First-principles data

At the DFT-r2SCAN level, EuZn2Ge2 [P4/nmm, #129] (remark: without LO-TO splitting) shows a highest Γ-point phonon frequency of 244 cm-1.
According to DFT-r2SCAN, MgMnVS4 [Imm2, #44] (remark: without LO-TO splitting) has a highest Γ-point phonon frequency of 380 cm-1.
According to r2SCAN+rVV10, LuOBr [P4/nmm] (remark: without LO-TO splitting) has a highest Γ-point phonon frequency of 585 cm-1.
According to r2SCAN+U, CoSnO3 [R-3, #148] (remark: without LO-TO splitting) has a highest Γ-point phonon frequency of 631 cm-1.
At the DFT-r2SCAN level, K4UO5 [P-1] (remark: has imaginary modes; without LO-TO splitting) shows a highest Γ-point phonon frequency of 671 cm-1.
According to DFT-r2SCAN, NaMg2(SeO3)2(OH) [Pnma] (remark: without LO-TO splitting) has a highest Γ-point phonon frequency of 3804 cm-1.
At the DFT-r2SCAN level, Ba3GdRe2O9 [P63/mmc, #194] (remark: without LO-TO splitting) shows a highest Γ-point phonon frequency of 798 cm-1.
According to r2SCAN+rVV10, CsYbS2 [R-3m] (remark: without LO-TO splitting) has a highest Γ-point phonon frequency of 270 cm-1.
At the DFT-r2SCAN level, CaGa2As2 [P63/mmc] (remark: without LO-TO splitting) shows a highest Γ-point phonon frequency of 280 cm-1.
At the DFT-r2SCAN level, ScFe6Ga6 [Immm] (remark: without LO-TO splitting) shows a highest Γ-point phonon frequency of 312 cm-1.
At the DFT-r2SCAN level, Ca2InAlS5 [Cmc21, #36] (remark: without LO-TO splitting) shows a highest Γ-point phonon frequency of 522 cm-1.
According to DFT-r2SCAN, Rh2MnAl [Fm-3m] (remark: without LO-TO splitting) has a highest Γ-point phonon frequency of 303 cm-1.
At the DFT-r2SCAN level, β-LaSc3(BO3)4 [R32] (remark: without LO-TO splitting) shows a highest Γ-point phonon frequency of 1294 cm-1.
According to DFT-r2SCAN, SrCd2P2 [P-3m1, #164] (remark: without LO-TO splitting) has a highest Γ-point phonon frequency of 259 cm-1.
According to DFT-r2SCAN, LaY7O12 [C2/c, #15] (remark: without LO-TO splitting) has a highest Γ-point phonon frequency of 588 cm-1.
According to DFT-r2SCAN, Ba3GaO4F [I4/mcm, #140] (remark: without LO-TO splitting) has a highest Γ-point phonon frequency of 633 cm-1.
At the DFT-r2SCAN level, LiMoRuGa [F-43m, #216] (remark: without LO-TO splitting) shows a highest Γ-point phonon frequency of 452 cm-1.
At the r2SCAN+rVV10 level, In2Te2Se [Cc] (remark: without LO-TO splitting) shows a highest Γ-point phonon frequency of 223 cm-1.
At the DFT-r2SCAN level, spinel ZnCr2S4 (remark: without LO-TO splitting) shows a highest Γ-point phonon frequency of 386 cm-1.
At the DFT-r2SCAN level, CuZnGe2O6 [C2/c, #15] (remark: has imaginary modes; without LO-TO splitting) shows a highest Γ-point phonon frequency of 820 cm-1.
At the DFT-r2SCAN level, K2LiAlP2 [Ibam, #72] (remark: without LO-TO splitting) shows a highest Γ-point phonon frequency of 421 cm-1.
According to DFT-r2SCAN, La2H4S [R-3m, #166] (remark: without LO-TO splitting) has a highest Γ-point phonon frequency of 1108 cm-1.
At the r2SCAN+U level, LiCrMo2O8 [P-1, #2] (remark: without LO-TO splitting) shows a highest Γ-point phonon frequency of 994 cm-1.
According to DFT-r2SCAN, ZrO2 [P4/n] (remark: has imaginary modes; without LO-TO splitting) has a highest Γ-point phonon frequency of 707 cm-1. Experimentally, ZrO2 (monoclinic, P21/c) has a highest zone-centre phonon of 757 cm⁻¹ (highest Raman-active mode, Raman spectroscopy).